Calculated properties

Task: estimate the r2SCAN+rVV10 result for K2SnSe3 (P-1).
Answer: B/G ratio 2.11, vl 2.75 km/s, transverse elastic wave velocity vt 1.48 km/s, average sound velocity 1.65 km/s, ΘD 154 K and theoretical minimum κL 0.31 W m-1 K-1

Q: What does DFT (r2SCAN) give for Sc2MoNi9 (P4/mmm) (remark: metallic, and in good metals electrons carry most of the heat)?
A: The B/G ratio is 2.03, the vl is 6.13 km/s, the transverse elastic wave velocity vt is 3.34 km/s, the average sound velocity is 3.73 km/s, the ΘD is 483 K and the theoretical minimum κL is 1.4 W m-1 K-1.

Q: What does r2SCAN+rVV10 give for BaRhAgSb2 (P4/nmm) (remark: metallic, and in good metals electrons carry most of the heat)?
A: The B/G ratio is 2.25, the vl is 3.95 km/s, the transverse elastic wave velocity vt is 2.09 km/s, the average sound velocity is 2.33 km/s, the ΘD is 239 K and the theoretical minimum κL is 0.53 W m-1 K-1.

Task: estimate the DFT (r2SCAN) result for the Sr-Ir-Sn compound Sr3IrSn3 (C2/m) (remark: metallic, and in good metals electrons carry most of the heat).
Answer: B/G ratio 1.93, vl 3.51 km/s, transverse elastic wave velocity vt 1.94 km/s, average sound velocity 2.17 km/s, ΘD 207 K and theoretical minimum κL 0.42 W m-1 K-1

Q: What does r2SCAN+rVV10 give for GeSiSe3 (P-31m) (remark: metallic, and in good metals electrons carry most of the heat)?
A: The B/G ratio is 2.14, the vl is 3.44 km/s, the transverse elastic wave velocity vt is 1.85 km/s, the average sound velocity is 2.06 km/s, the ΘD is 215 K and the theoretical minimum κL is 0.49 W m-1 K-1.

Q: What does DFT (r2SCAN) give for the Ba-Ga compound Ba5Ga (P4/mmm) (remark: metallic, and in good metals electrons carry most of the heat)?
A: The B/G ratio is 1.54, the vl is 2.40 km/s, the transverse elastic wave velocity vt is 1.42 km/s, the average sound velocity is 1.57 km/s, the ΘD is 123 K and the theoretical minimum κL is 0.20 W m-1 K-1.

Q: What does r2SCAN+rVV10 give for cubic antiperovskite Sr3SbN?
A: The B/G ratio is 1.21, the vl is 4.76 km/s, the transverse elastic wave velocity vt is 2.99 km/s, the average sound velocity is 3.29 km/s, the ΘD is 324 K and the theoretical minimum κL is 0.66 W m-1 K-1.

Task: estimate the DFT (r2SCAN) result for tantalum germanide (Ta5Ge) (Cmmm) (remark: metallic, and in good metals electrons carry most of the heat).
Answer: B/G ratio 3.12, vl 4.31 km/s, transverse elastic wave velocity vt 2.04 km/s, average sound velocity 2.30 km/s, ΘD 263 K and theoretical minimum κL 0.69 W m-1 K-1

Task: estimate the DFT (r2SCAN) result for yttrium rhodium antimonide (YRh6Sb4) (P-6m2) (remark: metallic, and in good metals electrons carry most of the heat).
Answer: B/G ratio 3.39, vl 4.84 km/s, transverse elastic wave velocity vt 2.23 km/s, average sound velocity 2.51 km/s, ΘD 285 K and theoretical minimum κL 0.75 W m-1 K-1

Task: estimate the DFT (r2SCAN) result for silver scandium tin sulfide (Ag2Sc2SnS6) (C2/m).
Answer: B/G ratio 2.33, vl 3.64 km/s, transverse elastic wave velocity vt 1.90 km/s, average sound velocity 2.13 km/s, ΘD 228 K and theoretical minimum κL 0.54 W m-1 K-1

Q: What does DFT (r2SCAN) give for the Y-Ru-Au compound Y6Ru5Au (Immm) (remark: metallic, and in good metals electrons carry most of the heat)?
A: The B/G ratio is 2.39, the vl is 4.58 km/s, the transverse elastic wave velocity vt is 2.37 km/s, the average sound velocity is 2.66 km/s, the ΘD is 291 K and the theoretical minimum κL is 0.70 W m-1 K-1.

Q: What does DFT (r2SCAN) give for the Ti-Ni-Ga compound Ti3Ni4Ga2 (P-3m1) (remark: metallic, and in good metals electrons carry most of the heat)?
A: The B/G ratio is 3.85, the vl is 5.52 km/s, the transverse elastic wave velocity vt is 2.43 km/s, the average sound velocity is 2.74 km/s, the ΘD is 349 K and the theoretical minimum κL is 1.1 W m-1 K-1.